Calculated properties

When AlSnTaO6 (P21212) is calculated with r2SCAN+rVV10, the ΔH_f is -2.82 eV per atom. When LiMg7Fe8Ge8 (P4mm) (double counting: fixed, bands: r2scan, kelvin: 600) is calculated with r2SCAN+DMFT at 600 K with a fixed double counting, the magnetic-ion PDOS normalized to the total DOS at the poorer DMFT gap edge (0 when the gap is absent or determined by a wide band) is 0.00 %.